compound  space group  functional  elastic constant C33 [GPa]  elastic constant C44 [GPa]  Poisson's ratio (Hill average)
ordered Ti0.5Zr0.5Se1.5Te0.5  P3m1, #156  rVV10  43.72  12.77  0.253